Computed values

## tetragonal NaAgH₃ in No. 139
PBEsol results
softest optical mode frequency at q = 0 (negative if unstable): 135.7 1/cm

## orthorhombic InGa₅NPSb₄ in No. 25
HSE06 results
V/N: 24.6 Å3/atom

## MgLu2TiO6 in R-3
r2SCAN results
remark: doubtful
electron effective mass m*: 2.81 mₑ

## CaLa2TiO6 in R3
SevenNet-l3i5 (machine-learned potential) results
softest optical mode frequency at q = 0 (negative if unstable): 92.78 1/cm

## tetragonal HfTaGa in No. 129
LDA results
V/N: 17.7 Å3/atom

## CaRuGa2 in P4/mmm
HSE06 results
elastic stiffness constant C13: 56.80 GPa
elastic stiffness constant C33: 133.4 GPa
elastic stiffness constant C44: 64.39 GPa
Poisson's ratio from the Hill-averaged bulk and shear moduli: 0.229
speed of sound (longitudinal, polycrystalline): 5.122 km s⁻¹
S-wave velocity of the polycrystalline material: 3.035 km s⁻¹

## rhombohedral MoPd₄ in No. 166, -0.75% isotropic strain within the (0001) plane
LDA results
density of states within about 0.2 eV of the Fermi energy: 1.320 states/eV per atom

## monoclinic ordered LiSn₀.₅Ge₀.₅Se₁.₅S₀.₅ in No. 8, +1.6% equibiaxial strain in (100), other strain components zero
PBEsol results
softest optical mode frequency at q = 0 (negative if unstable): 27.06 1/cm
mean electronic dielectric constant ε_∞: 9.105
long-wavelength index of refraction (isotropic average): 3.017

## KNaAsH in P3m1, on the lattice of KNaPH
HSE06 results
theoretical electronic band gap: 1.60 eV

## tetragonal LaAg₂Al₂ in No. 139, +1.5% equibiaxial strain in (110), other strain components zero
PET-MAD-S 1.6 (machine-learned potential) results
remark: doubtful: it relaxed to a cell whose proportions differ from the given one's by over 8%; without LO-TO splitting
top zone-centre optical mode: 316 1/cm

## ZrTaAlC in P63mc
r2SCAN results
V/N: 15.6 Å3/atom

## monoclinic Rb₂NaGaI₄ in No. 10
r2SCAN results
ρ_calc: 3.776 g/cm^3
mean distance to the closest neighbouring atom: 3.406 Å
unit cell dimension a: 8.509 Å
cell parameter along the b axis: 4.896 Å
unit-cell edge length c: 8.615 Å
lattice angle β of the conventional cell: 109.1 degrees

## NaCuZnSnSe4 in I-4
LDA results
remark: doubtful: it includes the strain energy of another functional's geometry
E_f: -0.47 eV/atom

## InAl7N5As2P in Pm
MACE-MPA-0 (machine-learned potential) results
E_f: -0.68 eV/atom

## triclinic CsLiSnBr₅Cl in No. 1
PBEsol results
remark: doubtful
direction-averaged hole mass m_h (harmonic mean): 1.942 mₑ

## trigonal InGa₂N₃ in No. 156
ωB97X results
theoretical lowest direct band-gap energy E_dir: 6.275 eV

## rhombohedral Nb₃MoS₈ in No. 160
r²SCAN+D3(BJ) results
density of states within about 0.4 eV of the Fermi energy: 0.593 states/eV per atom
Γ-point frequency of the computational cell's topmost phonon branch: 399.9 1/cm

## tetragonal CuRh₂Pt in No. 139, same cell size and shape as IrRh₂Pt
r²SCAN+SOC results
density of states within about 0.2 eV of the Fermi energy: 1.086 states/eV per atom
mean Fermi speed: 2.468 10⁵ m/s

## LiCuIn2Se4 in I-42m
PBEsol results
elastic stiffness constant C44: 25.42 GPa
Γ-point frequency of the computational cell's topmost phonon branch: 364.2 1/cm
Poisson's ratio from the Hill-averaged bulk and shear moduli: 0.328
speed of sound (longitudinal, polycrystalline): 3.708 km s⁻¹
S-wave velocity of the polycrystalline material: 1.875 km s⁻¹
Debye temperature derived from elastic moduli: 214.6 K

## BaSrCaFeO5 in Imm2
optB86b-vdW results
density of states within about 0.2 eV of the Fermi energy: 0.423 states/eV per atom
electron spin polarization in an energy window around E_F: -88.95 %
largest atomic spin magnetic moment: 2.308 Bohr magnetons

## tetragonal ordered CaS₀.₅Se₀.₅ in No. 123, -1.5% isotropic strain within the (001) plane
PBEsol results
E(ε) − E(0): 5.102 meV per atom
half-trace of the in-plane stress tensor (compression negative): -2.348 GPa

## tetragonal ordered Ga₀.₂Al₀.₈P in No. 82, -1.6% isotropic strain within the (001) plane
r2SCAN results
E(ε) − E(0): 4.841 meV per atom
half-trace of the in-plane stress tensor (compression negative): -2.381 GPa

## tetragonal FeMn₂Pt in No. 123
WC results
density of states within about 0.2 eV of the Fermi energy: 1.433 states/eV per atom
mean Fermi speed: 2.977 10⁵ m/s
electron spin polarization in an energy window around E_F: 0.60 %
largest atomic spin magnetic moment: 1.267 Bohr magnetons

## GaBP2 in R3m, +1.5% uniaxial strain along [1-100]
PBEsol on HSE06 bands+SOC results
isotropic average of the electron mobility at T = 300 K: 530.0 cm²/Vs
electron mobility along the stress direction at 300 K: 613.5 cm²/Vs
mean transverse electron mobility (⊥ to the loading axis, 300 K): 488.3 cm²/Vs
300 K hole mobility μ_p, avg. over crystal directions: 769.1 cm²/Vs
hole mobility along the stress direction at 300 K: 556.7 cm²/Vs